First-principles data

ZrTa2B6 (P63/mmc), compare: mixture; RPBE against the same mixture; energy above the competing-phase mixture (RPBE) 28 meV atom⁻¹
WB3P5 (P63mc), compare: mixture; RPBE against the same mixture; energy above the competing-phase mixture (RPBE) 27 meV atom⁻¹
Ni3Sb (Pmmn, orthorhombic), compare: mixture; RPBE against the same mixture; energy above the competing-phase mixture (RPBE) 1 meV atom⁻¹
KBaNbO4 (C2/m, monoclinic), compare: mixture; RPBE against the same mixture; energy above the competing-phase mixture (RPBE) -42 meV atom⁻¹
BaCaCl4 (C2/c), compare: mixture; RPBE against the same mixture; energy above the competing-phase mixture (RPBE) -29 meV atom⁻¹
K2Be5C3N8 (Pmm2, orthorhombic), compare: mixture; RPBE against the same mixture; energy above the competing-phase mixture (RPBE) -35 meV atom⁻¹
RbNdBeO3 (P6_3/mmc, hexagonal), compare: mixture; RPBE against the same mixture; energy above the competing-phase mixture (RPBE) 58 meV atom⁻¹
HgTi4TaF4 (R3m, rhombohedral), compare: mixture; RPBE against the same mixture; energy above the competing-phase mixture (RPBE) 35 meV atom⁻¹
Cs2ThBr6 (Fm-3m, cubic), compare: mixture; RPBE against the same mixture; energy above the competing-phase mixture (RPBE) -169 meV atom⁻¹
AlOF (Pmmn, orthorhombic), compare: mixture; RPBE against the same mixture; energy above the competing-phase mixture (RPBE) 21 meV atom⁻¹
Tl2Hg3Se4 (C2/c), compare: mixture; RPBE against the same mixture; energy above the competing-phase mixture (RPBE) -5 meV atom⁻¹
Pt2GaI7 (I4_1, tetragonal), compare: mixture; RPBE against the same mixture; energy above the competing-phase mixture (RPBE) 62 meV atom⁻¹
Cs2PdBr3Cl (Amm2, orthorhombic), compare: mixture; RPBE against the same mixture; energy above the competing-phase mixture (RPBE) -125 meV atom⁻¹
NaC6 (P6_3/mmc, hexagonal), compare: mixture; RPBE against the same mixture; energy above the competing-phase mixture (RPBE) 62 meV atom⁻¹
Li2CuRe3O12 (P-1, triclinic), compare: mixture; RPBE against the same mixture; energy above the competing-phase mixture (RPBE) -60 meV atom⁻¹
Cu3AsS4 (I-42m), compare: mixture; RPBE against the same mixture; energy above the competing-phase mixture (RPBE) 21 meV atom⁻¹
TlPb2CmTe4 (I4/mmm, tetragonal), compare: mixture; RPBE against the same mixture; energy above the competing-phase mixture (RPBE) 52 meV atom⁻¹
Li2CaSiO4 (I-42m, tetragonal), compare: mixture; RPBE against the same mixture; energy above the competing-phase mixture (RPBE) 4 meV atom⁻¹
MnNiSn (F-43m), compare: mixture; RPBE against the same mixture; energy above the competing-phase mixture (RPBE) 35 meV atom⁻¹
LiTl2LuF6 (Fm-3m, cubic), compare: mixture; RPBE against the same mixture; energy above the competing-phase mixture (RPBE) 21 meV atom⁻¹
Ta8HgSe (P4mm), compare: mixture; RPBE against the same mixture; energy above the competing-phase mixture (RPBE) 126 meV atom⁻¹
LiBaF3 (Pm-3m, cubic), compare: mixture; RPBE against the same mixture; energy above the competing-phase mixture (RPBE) 54 meV atom⁻¹
Sr3CaHfO6 (R-3c), compare: mixture; RPBE against the same mixture; energy above the competing-phase mixture (RPBE) 36 meV atom⁻¹
Pb2Fe(CN)6 (P-3), compare: mixture; RPBE against the same mixture; energy above the competing-phase mixture (RPBE) 212 meV atom⁻¹